Simulation summary

Within r2SCAN+D3(BJ), C5H4N2O2 (P21/m) (at 2 GPa) is found to have a lowest zone-center optical phonon frequency (negative if imaginary) of 58.40 cm-1. Within GGA-PBEsol, MgInSnAs (P4mm, no. 99) is found to have a lowest zone-center optical phonon frequency (negative if imaginary) of 38.69 cm-1. C$_{6}$H$_{18}$Cr$_{2}$N$_{12}$ (R$\bar{3}$, no. 148) (at 1 gigapascals) was studied in r2SCAN+rVV10, where its lowest zone-center optical phonon frequency (negative if imaginary) equals 67.60 cm-1. Ti$_{5}$Ta$_{4}$Ir (P4/mmm, no. 123) was studied in MACE-MPA-0 (machine-learned potential), where its lowest zone-center optical phonon frequency (negative if imaginary) equals 37.49 cm-1.